Simulation summary

rutile tin dioxide (P42/mnm, No. 136), In_Sn–F_O center, charge +1, spin 1/2, about Cs symmetry, nucleus: F with 2 Sn at 2.16 to 2.17 Å and 1 In at 2.32 Å, part of the defect, 3.33 Å from the atom with the most spin; HSE06 (remark: in a test radical the isotropic part was over 25% off the all-electron value); isotropic part of the fluorine-19 hyperfine coupling: -3.51 MHz; axial component b of the fluorine-19 hyperfine interaction (A∥ = a_iso + 2b): 1.15 MHz
HZO (Pc, No. 7), Ga_Hf–F_O center, polar orthorhombic phase, Hf and Zr in alternate (001) planes, charge -1, spin 1/2, on the O site with 2 Hf and 1 Zr at a mean 2.11 Å, about C1 symmetry, nucleus: F with 1 Hf at 2.07 Å and 1 Zr at 2.20 Å, part of the defect, 2.54 Å from the atom with the most spin; DD-PBE0 on HSE06 geometries (remark: this charge is never the stable one); isotropic part of the fluorine-19 hyperfine coupling: 295 MHz; axial component b of the fluorine-19 hyperfine interaction (A∥ = a_iso + 2b): 28.9 MHz; Voronoi atomic spin population ρ: 0.038 electrons
sinoite (disilicon dinitride oxide), F_O–F_O center, charge -1, spin 1/2, about Cs symmetry, nucleus: F with 2 Si at 1.89 to 1.92 Å, part of the defect, 1.89 Å from the atom with the most spin; r2SCAN on HSE06 geometries (remark: this charge is never the stable one; in a test radical the isotropic part was over 25% off the all-electron value); isotropic part of the fluorine-19 hyperfine coupling: 467 MHz; axial component b of the fluorine-19 hyperfine interaction (A∥ = a_iso + 2b): 154 MHz
theta-alumina, H_i–F_O center, charge -1, spin 1/2, on the O site with 3 Al at a mean 1.83 Å, about C1 symmetry, nucleus: F with 3 Al at 1.88 to 2.02 Å and 1 H at 2.05 Å, part of the defect, 1.93 Å from the atom with the most spin; PBEsol on HSE06 geometries (remark: this charge is never the stable one; in a test radical the isotropic part was over 25% off the all-electron value); isotropic part of the fluorine-19 hyperfine coupling: 846 MHz; axial component b of the fluorine-19 hyperfine interaction (A∥ = a_iso + 2b): 41.5 MHz
m-zirconia, F_i–Cl_O center, charge +1, spin 1/2, on the O site with 3 Zr at a mean 2.09 Å, about C1 symmetry, nucleus: F with 3 Zr at 2.19 to 2.50 Å, 1 O at 2.40 Å and 1 Cl at 2.49 Å, part of the defect, 3.96 Å from the atom with the most spin; r2SCAN on HSE06 geometries (remark: this charge is never the stable one; in a test radical the isotropic part was over 25% off the all-electron value); isotropic part of the fluorine-19 hyperfine coupling: 10.1 MHz; axial component b of the fluorine-19 hyperfine interaction (A∥ = a_iso + 2b): 14.8 MHz
zircon-type ZrSiO4, P_Si–F_O center, charge +1, spin 1/2, about Cs symmetry, nucleus: F with 2 Zr at 2.09 to 2.23 Å and 1 O at 2.40 Å, part of the defect, 2.65 Å from the atom with the most spin; HSE06 (remark: this charge is never the stable one; in a test radical the isotropic part was over 25% off the all-electron value); isotropic part of the fluorine-19 hyperfine coupling: -0.19 MHz; axial component b of the fluorine-19 hyperfine interaction (A∥ = a_iso + 2b): 2.28 MHz
cubic yttrium oxide (Ia-3, No. 206), H_i–F_O center, charge -1, spin 1/2, about C1 symmetry, nucleus: F with 4 Y at 2.35 to 2.46 Å and 1 H at 2.48 Å, part of the defect, 2.35 Å from the atom with the most spin; r2SCAN on HSE06 geometries (remark: in a test radical the isotropic part was over 25% off the all-electron value); isotropic part of the fluorine-19 hyperfine coupling: 12.4 MHz; axial component b of the fluorine-19 hyperfine interaction (A∥ = a_iso + 2b): 2.18 MHz